Compound; System; Method; Cutoff frequency for 50% of the phonon heat transport in 100 nm grains [cm⁻¹]; Cutoff frequency for 90% of the phonon heat transport in 100 nm grains [cm⁻¹]
M'-fergusonite erbium tantalate; 600 K; DFT-r2SCAN; 83; 466